Relaxed structures from a DFT study of WOF4 adsorbed on Si-terminated tetragonal WSi2(112) precovered with 7.2 H per nm²

They can include metastable forms and reference structures, such as a clean host or a free molecule. Learned potentials proposed many of the starting structures, and made any amorphous part.

A slab (F4H9OSi60W25), relaxed in rev-vdW-DF2 with the first 48 atoms held:
99
Lattice="12.8777 0 0 -3.2607 9.6582 0 0 0 27.5" pbc="T T F"
Si 3.079 3.092 6
Si 9.518 3.092 6
Si -0.154 6.311 6
Si 6.285 6.311 6
Si 3.051 9.531 6
Si 9.49 9.531 6
Si 5.51 2.3 6.67
Si 11.949 2.3 6.67
Si 2.276 5.519 6.67
Si 8.715 5.519 6.67
Si -0.957 8.739 6.67
Si 5.482 8.739 6.67
W 1.479 1.485 7.322
W 7.918 1.485 7.322
W 4.685 4.705 7.322
W 11.124 4.705 7.322
W 1.451 7.924 7.322
W 7.89 7.924 7.322
Si 3.887 0.671 7.973
Si 10.326 0.671 7.973
Si 0.654 3.89 7.973
Si 7.093 3.89 7.973
Si 3.86 7.109 7.973
Si 10.299 7.109 7.973
Si 3.085 3.098 8.643
Si 9.524 3.098 8.643
Si -0.148 6.317 8.643
Si 6.29 6.317 8.643
Si 3.057 9.537 8.643
Si 9.496 9.537 8.643
W 5.493 2.283 9.294
W 11.932 2.283 9.294
W 2.26 5.503 9.294
W 8.699 5.503 9.294
W -0.973 8.722 9.294
W 5.465 8.722 9.294
Si 1.462 1.468 9.946
Si 7.901 1.468 9.946
Si 4.668 4.688 9.946
Si 11.107 4.688 9.946
Si 1.435 7.907 9.946
Si 7.874 7.907 9.946
Si 3.893 0.676 10.616
Si 10.332 0.676 10.616
Si 0.66 3.896 10.616
Si 7.099 3.896 10.616
Si 3.866 7.115 10.616
Si 10.304 7.115 10.616
W 3.093 3.102 11.27
W 9.513 3.085 11.285
W -0.146 6.314 11.266
W 6.279 6.312 11.287
W 3.069 9.524 11.277
W 9.477 9.538 11.273
Si 5.51 2.301 11.889
Si 11.943 2.288 11.888
Si 2.274 5.518 11.889
Si 8.701 5.52 11.878
Si -0.953 8.733 11.881
Si 5.468 8.742 11.905
Si 11.13 4.686 12.737
Si 1.459 1.462 12.777
Si 7.908 1.454 12.814
Si 4.662 4.673 12.806
Si 1.414 7.898 12.809
Si 7.899 7.903 12.772
W 3.893 0.681 13.127
W 0.669 3.901 13.127
W 10.327 7.128 13.136
W 10.361 0.696 13.243
W 7.114 3.911 13.245
W 3.865 7.124 13.232
Si 3.055 3.036 13.888
Si 9.547 3.064 13.88
Si -0.191 6.261 13.89
Si 6.305 6.267 13.877
Si 3.021 9.497 13.883
Si 9.509 9.478 13.89
Si 5.627 2.191 14.507
Si -0.727 2.255 14.514
Si 9.001 5.406 14.461
Si 2.317 5.476 14.497
Si 5.736 8.558 14.518
Si -0.889 8.754 14.5
H 10.143 0.438 14.964
H 6.99 3.655 14.972
H 3.79 6.864 14.96
H 5.545 2.186 16.003
H 12.058 2.199 16.017
H 8.843 5.364 15.986
H 2.268 5.451 15.995
H 5.559 8.587 16.003
H -0.932 8.696 16.005
F 8.345 7.942 16.644
F 6.661 6.097 17.236
F 10.231 6.603 17.781
W 8.368 6.527 17.881
F 8.528 4.748 18.416
O 8.031 7.32 19.338

A slab (F4H9OSi60W25), relaxed in rev-vdW-DF2 with the first 48 atoms held:
99
Lattice="12.8777 0 0 -3.2607 9.6582 0 0 0 27.5" pbc="T T F"
Si 3.079 3.092 6
Si 9.518 3.092 6
Si -0.154 6.311 6
Si 6.285 6.311 6
Si 3.051 9.531 6
Si 9.49 9.531 6
Si 5.51 2.3 6.67
Si 11.949 2.3 6.67
Si 2.276 5.519 6.67
Si 8.715 5.519 6.67
Si -0.957 8.739 6.67
Si 5.482 8.739 6.67
W 1.479 1.485 7.322
W 7.918 1.485 7.322
W 4.685 4.705 7.322
W 11.124 4.705 7.322
W 1.451 7.924 7.322
W 7.89 7.924 7.322
Si 3.887 0.671 7.973
Si 10.326 0.671 7.973
Si 0.654 3.89 7.973
Si 7.093 3.89 7.973
Si 3.86 7.109 7.973
Si 10.299 7.109 7.973
Si 3.085 3.098 8.643
Si 9.524 3.098 8.643
Si -0.148 6.317 8.643
Si 6.29 6.317 8.643
Si 3.057 9.537 8.643
Si 9.496 9.537 8.643
W 5.493 2.283 9.294
W 11.932 2.283 9.294
W 2.26 5.503 9.294
W 8.699 5.503 9.294
W -0.973 8.722 9.294
W 5.465 8.722 9.294
Si 1.462 1.468 9.946
Si 7.901 1.468 9.946
Si 4.668 4.688 9.946
Si 11.107 4.688 9.946
Si 1.435 7.907 9.946
Si 7.874 7.907 9.946
Si 3.893 0.676 10.616
Si 10.332 0.676 10.616
Si 0.66 3.896 10.616
Si 7.099 3.896 10.616
Si 3.866 7.115 10.616
Si 10.304 7.115 10.616
W 3.093 3.103 11.27
W 9.513 3.084 11.281
W -0.144 6.314 11.266
W 6.28 6.312 11.288
W 3.069 9.524 11.278
W 9.475 9.539 11.275
Si 5.51 2.302 11.89
Si 11.943 2.292 11.886
Si 2.274 5.518 11.889
Si 8.706 5.513 11.895
Si -0.955 8.732 11.881
Si 5.464 8.746 11.883
Si 1.457 1.462 12.78
Si 7.906 1.454 12.812
Si 4.662 4.673 12.805
Si 11.123 4.687 12.753
Si 1.415 7.899 12.808
Si 7.908 7.9 12.76
W 3.892 0.682 13.127
W 0.669 3.901 13.127
W 10.326 7.127 13.136
W 10.358 0.698 13.244
W 7.115 3.907 13.244
W 3.867 7.125 13.236
Si 3.054 3.037 13.888
Si 9.544 3.072 13.873
Si -0.19 6.263 13.889
Si 6.314 6.252 13.879
Si 3.018 9.5 13.886
Si 9.506 9.477 13.895
Si 5.753 8.547 14.444
Si 5.624 2.193 14.509
Si -0.737 2.264 14.515
Si 9.008 5.41 14.526
Si 2.318 5.476 14.498
Si -0.891 8.756 14.498
H 10.13 0.465 14.967
H 6.993 3.633 14.969
H 3.801 6.865 14.965
H 5.539 2.186 16.005
H 12.044 2.206 16.017
H 8.89 5.368 16.024
H 2.27 5.452 15.997
H 5.552 8.586 15.953
H -0.932 8.702 16.003
F 8.077 8.104 16.749
F 6.246 6.343 17.148
F 9.888 0.23 17.907
W 6.601 8.021 17.906
F 4.785 8.115 18.326
O 7.313 7.625 19.388

A slab (F4H9OSi60W25), relaxed in rev-vdW-DF2 with the first 48 atoms held:
99
Lattice="12.8777 0 0 -3.2607 9.6582 0 0 0 27.5" pbc="T T F"
Si 3.079 3.092 6
Si 9.518 3.092 6
Si -0.154 6.311 6
Si 6.285 6.311 6
Si 3.051 9.531 6
Si 9.49 9.531 6
Si 5.51 2.3 6.67
Si 11.949 2.3 6.67
Si 2.276 5.519 6.67
Si 8.715 5.519 6.67
Si -0.957 8.739 6.67
Si 5.482 8.739 6.67
W 1.479 1.485 7.322
W 7.918 1.485 7.322
W 4.685 4.705 7.322
W 11.124 4.705 7.322
W 1.451 7.924 7.322
W 7.89 7.924 7.322
Si 3.887 0.671 7.973
Si 10.326 0.671 7.973
Si 0.654 3.89 7.973
Si 7.093 3.89 7.973
Si 3.86 7.109 7.973
Si 10.299 7.109 7.973
Si 3.085 3.098 8.643
Si 9.524 3.098 8.643
Si -0.148 6.317 8.643
Si 6.29 6.317 8.643
Si 3.057 9.537 8.643
Si 9.496 9.537 8.643
W 5.493 2.283 9.294
W 11.932 2.283 9.294
W 2.26 5.503 9.294
W 8.699 5.503 9.294
W -0.973 8.722 9.294
W 5.465 8.722 9.294
Si 1.462 1.468 9.946
Si 7.901 1.468 9.946
Si 4.668 4.688 9.946
Si 11.107 4.688 9.946
Si 1.435 7.907 9.946
Si 7.874 7.907 9.946
Si 3.893 0.676 10.616
Si 10.332 0.676 10.616
Si 0.66 3.896 10.616
Si 7.099 3.896 10.616
Si 3.866 7.115 10.616
Si 10.304 7.115 10.616
W 3.093 3.103 11.27
W 9.513 3.084 11.281
W -0.144 6.314 11.266
W 6.28 6.312 11.288
W 3.069 9.524 11.278
W 9.475 9.539 11.274
Si 5.51 2.302 11.89
Si 11.944 2.292 11.886
Si 2.274 5.518 11.889
Si 8.706 5.513 11.895
Si -0.954 8.732 11.881
Si 5.465 8.746 11.883
Si 1.457 1.462 12.779
Si 7.906 1.454 12.812
Si 4.661 4.674 12.805
Si 11.123 4.687 12.752
Si 1.416 7.899 12.808
Si 7.908 7.9 12.761
W 3.892 0.682 13.127
W 0.669 3.901 13.127
W 10.326 7.126 13.136
W 10.359 0.699 13.244
W 7.115 3.907 13.244
W 3.868 7.125 13.237
Si 3.055 3.037 13.888
Si 9.543 3.072 13.873
Si -0.19 6.263 13.89
Si 6.314 6.252 13.88
Si 3.018 9.5 13.886
Si 9.506 9.477 13.894
Si 5.754 8.548 14.445
Si 5.623 2.194 14.509
Si -0.736 2.263 14.515
Si 9.008 5.411 14.526
Si 2.316 5.478 14.498
Si -0.893 8.758 14.498
H 10.128 0.468 14.965
H 6.992 3.634 14.969
H 3.803 6.865 14.966
H 5.538 2.187 16.005
H 12.044 2.206 16.017
H 8.889 5.369 16.024
H 2.269 5.453 15.997
H 5.558 8.586 15.954
H -0.933 8.703 16.003
F 8.106 8.125 16.724
F 6.275 6.381 17.19
F 9.94 0.283 17.856
W 6.646 8.075 17.904
F 4.839 8.187 18.352
O 7.38 7.712 19.385

A slab (F4H9OSi60W25), relaxed in rev-vdW-DF2 with the first 48 atoms held:
99
Lattice="12.8777 0 0 -3.2607 9.6582 0 0 0 27.5" pbc="T T F"
Si 3.079 3.092 6
Si 9.518 3.092 6
Si -0.154 6.311 6
Si 6.285 6.311 6
Si 3.051 9.531 6
Si 9.49 9.531 6
Si 5.51 2.3 6.67
Si 11.949 2.3 6.67
Si 2.276 5.519 6.67
Si 8.715 5.519 6.67
Si -0.957 8.739 6.67
Si 5.482 8.739 6.67
W 1.479 1.485 7.322
W 7.918 1.485 7.322
W 4.685 4.705 7.322
W 11.124 4.705 7.322
W 1.451 7.924 7.322
W 7.89 7.924 7.322
Si 3.887 0.671 7.973
Si 10.326 0.671 7.973
Si 0.654 3.89 7.973
Si 7.093 3.89 7.973
Si 3.86 7.109 7.973
Si 10.299 7.109 7.973
Si 3.085 3.098 8.643
Si 9.524 3.098 8.643
Si -0.148 6.317 8.643
Si 6.29 6.317 8.643
Si 3.057 9.537 8.643
Si 9.496 9.537 8.643
W 5.493 2.283 9.294
W 11.932 2.283 9.294
W 2.26 5.503 9.294
W 8.699 5.503 9.294
W -0.973 8.722 9.294
W 5.465 8.722 9.294
Si 1.462 1.468 9.946
Si 7.901 1.468 9.946
Si 4.668 4.688 9.946
Si 11.107 4.688 9.946
Si 1.435 7.907 9.946
Si 7.874 7.907 9.946
Si 3.893 0.676 10.616
Si 10.332 0.676 10.616
Si 0.66 3.896 10.616
Si 7.099 3.896 10.616
Si 3.866 7.115 10.616
Si 10.304 7.115 10.616
W 3.07 3.1 11.283
W 9.52 3.091 11.292
W -0.161 6.298 11.281
W 6.289 6.304 11.288
W 3.065 9.529 11.272
W 9.483 9.529 11.29
Si 5.513 2.294 11.885
Si 11.94 2.299 11.899
Si 2.257 5.521 11.879
Si 8.709 5.519 11.896
Si -0.965 8.73 11.892
Si 5.478 8.742 11.884
Si 7.896 1.445 12.817
Si 1.484 1.455 12.757
Si 4.683 4.669 12.751
Si 11.13 4.681 12.78
Si 1.439 7.901 12.766
Si 7.883 7.889 12.804
W 3.908 0.682 13.126
W 10.341 0.687 13.231
W 0.688 3.915 13.248
W 7.103 3.908 13.231
W 3.879 7.145 13.169
W 10.326 7.132 13.233
Si 3.11 2.984 13.905
Si 9.537 3.045 13.881
Si -0.139 6.278 13.88
Si 6.288 6.269 13.892
Si 3.023 9.48 13.889
Si 9.522 9.472 13.88
Si 2.605 5.357 14.339
Si -0.642 2.097 14.518
Si 5.669 2.18 14.502
Si 8.97 5.343 14.513
Si -0.635 8.602 14.519
Si 5.683 8.593 14.504
H 10.251 0.426 14.96
H 0.501 3.67 14.977
H 7.004 3.664 14.962
H 10.201 6.842 14.958
H 12.086 2.109 16.009
H 5.587 2.153 15.998
H 8.825 5.357 16.003
H -0.751 8.577 16.019
H 5.551 8.609 15.995
F 2.961 7.921 16.909
F 4.808 6.087 16.998
F 1.152 6.089 17.109
F 2.982 4.267 17.243
W 2.994 6.133 17.459
O 3.041 6.277 19.145

A slab (F4H9OSi60W25), relaxed in rev-vdW-DF2 with the first 48 atoms held:
99
Lattice="12.8777 0 0 -3.2607 9.6582 0 0 0 27.5" pbc="T T F"
Si 3.079 3.092 6
Si 9.518 3.092 6
Si -0.154 6.311 6
Si 6.285 6.311 6
Si 3.051 9.531 6
Si 9.49 9.531 6
Si 5.51 2.3 6.67
Si 11.949 2.3 6.67
Si 2.276 5.519 6.67
Si 8.715 5.519 6.67
Si -0.957 8.739 6.67
Si 5.482 8.739 6.67
W 1.479 1.485 7.322
W 7.918 1.485 7.322
W 4.685 4.705 7.322
W 11.124 4.705 7.322
W 1.451 7.924 7.322
W 7.89 7.924 7.322
Si 3.887 0.671 7.973
Si 10.326 0.671 7.973
Si 0.654 3.89 7.973
Si 7.093 3.89 7.973
Si 3.86 7.109 7.973
Si 10.299 7.109 7.973
Si 3.085 3.098 8.643
Si 9.524 3.098 8.643
Si -0.148 6.317 8.643
Si 6.29 6.317 8.643
Si 3.057 9.537 8.643
Si 9.496 9.537 8.643
W 5.493 2.283 9.294
W 11.932 2.283 9.294
W 2.26 5.503 9.294
W 8.699 5.503 9.294
W -0.973 8.722 9.294
W 5.465 8.722 9.294
Si 1.462 1.468 9.946
Si 7.901 1.468 9.946
Si 4.668 4.688 9.946
Si 11.107 4.688 9.946
Si 1.435 7.907 9.946
Si 7.874 7.907 9.946
Si 3.893 0.676 10.616
Si 10.332 0.676 10.616
Si 0.66 3.896 10.616
Si 7.099 3.896 10.616
Si 3.866 7.115 10.616
Si 10.304 7.115 10.616
W 3.093 3.103 11.269
W 9.513 3.086 11.28
W -0.145 6.315 11.266
W 6.28 6.312 11.284
W 3.069 9.524 11.279
W 9.477 9.539 11.274
Si 5.511 2.301 11.888
Si 11.944 2.29 11.886
Si 2.275 5.518 11.889
Si 8.705 5.515 11.893
Si -0.955 8.733 11.881
Si 5.467 8.744 11.901
Si 11.122 4.689 12.746
Si 1.457 1.463 12.783
Si 7.908 1.452 12.817
Si 4.66 4.673 12.803
Si 1.418 7.902 12.808
Si 7.901 7.902 12.77
W 3.894 0.683 13.126
W 0.668 3.902 13.127
W 10.325 7.126 13.138
W 10.36 0.698 13.241
W 7.115 3.908 13.238
W 3.868 7.125 13.236
Si 3.052 3.039 13.886
Si 9.54 3.072 13.873
Si -0.193 6.267 13.888
Si 6.31 6.256 13.869
Si 3.022 9.501 13.893
Si 9.507 9.485 13.891
Si 5.617 2.201 14.499
Si -0.772 2.294 14.512
Si 8.995 5.413 14.522
Si 2.303 5.491 14.496
Si 5.759 8.54 14.507
Si -0.898 8.767 14.495
H 10.111 0.473 14.96
H 6.983 3.635 14.962
H 3.8 6.866 14.964
H 5.509 2.214 15.993
H 12.013 2.235 16.015
H 8.857 5.388 16.022
H 2.257 5.463 15.995
H 5.643 8.526 15.998
H -0.933 8.71 16.001
F 8.617 2.24 16.76
O 6.878 0.135 17.513
W 7.93 1.262 18.211
F 9.609 0.441 18.251
F 6.9 2.782 18.555
F 7.856 0.937 20.045
